Task: estimate the HSE06 result for a (010) slab of Sr2FeNbO6 [P21/c] (5.6 Å thin film) (remark: not the ground state).
Answer: net magnetic moment μ 0.50 μ_B/atom

Task: estimate the PBEsol result for a (110) slab of MoMn2Al [Fm-3m] (6.2 Å thin film).
Answer: calculated energy gap 0.00 eV